[DFT-r2SCAN] InAu3Sc2 (P-3m1), neutral Au vacancy (V_Au) (next to 6 Au, 3 In and 5 Sc), 36 atoms/cell: near-Fermi-level density of states (DOS, window half-width ≈ 0.4 eV) = 0.495 states/eV per atom
[AM05+U] Cu3YO4 (Pm-3n): near-Fermi-level density of states (DOS, window half-width ≈ 0.4 eV) = 0.364 states/eV per atom
[r²SCAN+D3(BJ)-ATM] Ru2WTa3 (Imma): near-Fermi-level density of states (DOS, window half-width ≈ 0.4 eV) = 0.673 states/eV per atom
[DFT-PBEsol] C15 Fe2Yb (Fd-3m) (remark: doubtful): near-Fermi-level density of states (DOS, window half-width ≈ 0.4 eV) = 3.727 states/eV per atom